Computed values

## monoclinic C7Hf4Zr3 [Cm], Si atom occupying a C lattice site (site 4 of 7), 1-in-21 replacement
HISS results
electronic density of states near the Fermi level (within about 0.4 eV): 0.109 states/eV per atom

## hexagonal AlIn3O6 [P-6m2], (11-20) surface, 6.8 Å thick film
HISS results
theoretical direct band gap: 3.532 eV

## rhombohedral Bi2CdK4 [R-3m], (11-20) surface, 12.2 Å thick film
DFT (LDA) results
ionisation energy: 3.23 eV

## monoclinic Ge4S5Sb4Te5 [Cm]
DFT-HSE06 results
theoretical electronic gap between occupied and empty levels: 0.030 eV